Calculated properties

| Crystal | System | Functional | Remark | Result |
|---|---|---|---|---|
| free-standing (101) slab of tetragonal (P42/nmc) HfO2 with 5 cation layers | indices w.r.t. 3.6×3.6×5.2 Å cell, O swapped for 2 F on both sides, 4× per side per 45 Å² | r2SCAN+rVV10 | not checked against measurements; it may have no barrier to the lower form; only metastable | average bond length of 4-fold coordinated surface O 2.23 Å; mean net Bader charge of surface O coordinated to 4 metal atoms -1.31 e |
| low quartz (SiO2) | Os at the Si position (Os_Si), charge -1, spin 3/2, about C2 symmetry, nucleus: Si with 4 O at 1.60 to 1.62 Å, 3.03 Å from the atom with the most spin, mean of 2 alike | r2SCAN on HSE06 geometries | the isotropic part lacks core polarization | isotropic HFCC of ²⁹Si -4.13 MHz; ²⁹Si anisotropic HFCC A_aniso (A∥ = A_iso + 2A_aniso) -0.74 MHz |